[hybrid DFT (HSE06)] double perovskite Sr2TmSbO6, (001) face, outermost layer 2 O, subsurface TmSb, from the bulk band edges (remark: 4f levels left out): ionization potential (IP) = 6.62 eV
[hybrid DFT (HSE06)] Co(VO)2(PO4)2 in P21/c, (010) face, outermost layer O, subsurface V, from the bulk band edges: ionization potential (IP) = 8.95 eV
[r2SCAN with HSE06 band edges] NaCaSiO3(OH) in P21, interstitial Si: ZPL for capture of a valence-band hole (initial charge state -2) = 5.47 eV, relaxation energy for hole capture in charge state -2 = 1.45 eV, mean phonon energy E_ph for capture of a hole by the -2 charge state = 67 meV, lower bound on the Huang–Rhys factor S for hole capture in charge state -2 = 21.8, classical hole capture barrier (q = -2) = 2.79 eV, vertical emission energy for radiative hole capture by the -2 state = 4.02 eV
[DFT (r2SCAN)] Sc6Zr2N in C2/c, (100) surface, ending in Sc3Zr over N: surface energy σ = 1.37 J m⁻²
[DFT (r2SCAN)] BaSrGa3 in Cmcm, (131) face, outermost layer Ga, subsurface Ga and Ba: outward shift δz of outer Ga atoms with respect to mid-slab = -0.44 angstrom
[hybrid DFT (HSE06)] IGZO (ZnInGaO4) in R3m, tungsten-for-indium substitution (remark: further charges may be stable): transition level ε(+2/+3) measured from the VBM = 1.73 eV, transition level ε(+2/+3) measured down from the CBM = 1.30 eV, transition level ε(+1/+2) measured from the VBM = 2.49 eV, transition level ε(+1/+2) measured down from the CBM = 0.54 eV
[DFT (r2SCAN)] SrFe2P2 in I4/mmm, (103) surface, ending in Fe over P: outward shift δz of outer Fe atoms with respect to mid-slab = -0.20 angstrom
[r2SCAN+rVV10 with HSE06 band edges] Sr2ZnBiP in P21/m, carbon-for-bismuth substitution, in the growth that favours it most: formation energy ΔE_f with the Fermi level at the center of the bandgap = 3.39 eV
[hybrid DFT (HSE06)] SbN2F5 in Immm, (001) face, outermost layer 2 F, subsurface SbN2F, from the bulk band edges: ionization potential (IP) = 11.85 eV
[r2SCAN+rVV10] chromium difluoride dioxide (CrO2F2) in P21/c, (100) face, outermost layer O, subsurface O and Cr, from the bulk band edges: ionization potential (IP) = 9.15 eV
[DFT (r2SCAN)] Sr2Pd2Al in Fdd2, (010) surface, ending in half a plane of Al over Sr: surface energy σ = 0.93 J m⁻²
[r2SCAN+rVV10 with HSE06 band edges] Na3NdSc2Te6 in C2/m, fluorine-for-tellurium substitution, site 8j at 0.25 0.18 0.27 (remark: 4f levels left out): transition level ε(0/+1) measured from the VBM = 1.49 eV, transition level ε(0/+1) measured down from the CBM = 0.03 eV
[hybrid DFT (HSE06)] sinoite (disilicon dinitride oxide), defect pair of a fluorine-for-oxygen substitution and a fluorine-for-oxygen substitution (remark: the host may rearrange around F_O(0)): binding energy of the complex (neutral defects, energy released on pairing) = 1.96 eV
[r2SCAN with HSE06 band edges] aragonite CaCO3 in Pnma, O vacancy, site 8d at 0.09 0.03 0.82: spectral width of the emission at T = 300 K (e⁻ capture, initial q = +1) = 1.07 eV
[r2SCAN+U] Y2MnCrO6 in P21/c, (111) face, outermost layer O, subsurface 3 O, from the bulk band edges: E_vac − E_CBM = 4.37 eV
[r2SCAN+rVV10 with HSE06 band edges] caesium hexachlorogermanate (Cs2GeCl6) in Fm-3m, vacant chlorine site: number of unpaired electrons in the +1 charge state = 0.00, number of unpaired electrons in the 0 charge state = 1, number of unpaired electrons in the -1 charge state = 0.00